Simulation summary

Q: What does r2SCAN+U+rVV10 give for CrF3·2H2O [P21/c]?
A: The formation energy per atom is -1.90 eV/atom.

Q: What does r2SCAN meta-GGA give for Mn4CuGaC2 [P-6m2]?
A: The formation energy per atom is -0.07 eV/atom.

Q: What does r2SCAN meta-GGA give for GaPm₂SbO₇ [Imma]?
A: The formation energy per atom is -2.75 eV/atom.

Q: What does r2SCAN meta-GGA give for MgAl [Cmcm]?
A: The formation energy per atom is 0.02 eV/atom.

Task: estimate the r2SCAN meta-GGA result for AlZr₃S [Cmcm].
Answer: formation energy per atom -0.98 eV/atom

Task: estimate the r2SCAN meta-GGA result for La2NiRh3Sn4 [P-4m2].
Answer: formation energy per atom -0.73 eV/atom

Q: What does r2SCAN meta-GGA give for GaAu₄Ag₃ [Immm]?
A: The formation energy per atom is -0.04 eV/atom.

Q: What does r2SCAN meta-GGA give for Zn₂TiSi [P4/mmm]?
A: The formation energy per atom is -0.33 eV/atom.